Calculated properties

- clean (0001) surface of ruthenium, Cl atom (in Cl3Mo; bonded to Mo, and to 2 Ru of the surface) of the adsorbed product of the step MoCl4* → MoCl3* + Cl* (earlier: MoCl5 dissociates at its bond to Cl), θ = 0.99 nm⁻²: r2SCAN on r2SCAN+rVV10 geometries (remark: the product may have lower forms) ground-state QTAIM charge of Cl -0.52 e, Bader charge of Cl with the core hole (hole charge included) -0.05 e, core-hole-induced increase in the adsorbate's Bader electron count (overestimates CT) 0.72